DFT results

## strontium platinum nickel oxide Sr₂PtNiO₆ (R3̄), sodium atom occupying a strontium lattice site, 1-in-6 replacement
DFT (r2SCAN) results
density of states within about 0.4 eV of the Fermi energy: 0.581 states/eV per atom

## WSe6ICl6 (P-1), neutral Se vacancy (site 3 of 3), 28-atom cell
rVV10 results
density of states within about 0.4 eV of the Fermi energy: 0.586 states/eV per atom

## scandium cobalt boride Sc₂Co₆B (Fm3̄m), neutral antisite boron on the cobalt sublattice, supercell of 36 atoms
BEEF-vdW results
density of states within about 0.4 eV of the Fermi energy: 1.097 states/eV per atom
spin polarization ratio near the Fermi energy: -22.31 %
cell spin magnetic moment: 8.181 μB
highest spin magnetic moment among all atomic sites: 0.770 μB

## Hf₂Mo₂C₃Si (P3m1)
hybrid DFT (HSE06) results
density of states within about 0.4 eV of the Fermi energy: 0.320 states/eV per atom

## intermetallic HfTiIr₄Zn₂ (P4/mmm), neutral missing zinc atom (site 1 of 2), supercell of 32 atoms
DFT-PBEsol results
density of states within about 0.4 eV of the Fermi energy: 0.261 states/eV per atom

## intermetallic RhPdIn₂ (P4/mmm), neutral antisite palladium on the indium sublattice, supercell of 32 atoms
HSEsol results
density of states within about 0.4 eV of the Fermi energy: 0.326 states/eV per atom

## strontium palladium copper antimonide Sr₂PdCu₄Sb₃ (P4̄m2), neutral argon interstitial, supercell of 30 atoms
SOGGA results
density of states within about 0.4 eV of the Fermi energy: 0.294 states/eV per atom

## strontium hafnium nitride SrHf₂N₃ (Immm)
hybrid DFT (HSE06) results
density of states within about 0.4 eV of the Fermi energy: 0.217 states/eV per atom

## ruthenium aluminum phosphide Ru₆Al₅P (Immm), neutral antisite aluminum on the ruthenium sublattice (next to 6 Al, 2 P and 6 Ru), supercell of 24 atoms
optB88-vdW results
density of states within about 0.4 eV of the Fermi energy: 0.282 states/eV per atom

## palladium nickel germanide PdNiGe (P4/nmm)
MS-PBEl results
density of states within about 0.4 eV of the Fermi energy: 0.216 states/eV per atom

## intermetallic MgPt₂ (I4₁/amd), aluminum atom occupying a magnesium lattice site, 1-in-8 replacement
hybrid DFT (HSE06) results
density of states within about 0.4 eV of the Fermi energy: 0.293 states/eV per atom

## Ag16SiGe (C2/m)
DFT (r2SCAN) results
remark: doubtful
density of states within about 0.4 eV of the Fermi energy: 0.251 states/eV per atom

## Ba₃SbO₆ (R3̄), neutral interstitial oxygen, supercell of 30 atoms
hybrid DFT (HSE06) results
density of states within about 0.4 eV of the Fermi energy: 0.410 states/eV per atom

## strontium bismuth oxide Sr₃BiO₆ (R3̄), tin atom occupying a bismuth lattice site (site 2 of 2), 1-in-4 replacement
hybrid DFT (HSE06) results
density of states within about 0.4 eV of the Fermi energy: 0.769 states/eV per atom

## Mo₃Ge₂Si₄ (I4/mmm)
DFT-PBEsol results
density of states within about 0.4 eV of the Fermi energy: 0.164 states/eV per atom
Voigt–Reuss–Hill shear modulus: 176.2 GPa
Hill-averaged Young's modulus: 411.1 GPa
single-crystal elastic constant C11: 390.5 GPa
single-crystal elastic constant C12: 116.8 GPa
single-crystal elastic constant C13: 92.09 GPa

## W2TiSiC4 (P3m1), N substituting for C (next to 4 W), 1 in 16
DFT-PBEsol results
remark: doubtful: the average over energy may be far from the value at the Fermi level itself, and can even change the other way
density of states within about 0.4 eV of the Fermi energy: 0.408 states/eV per atom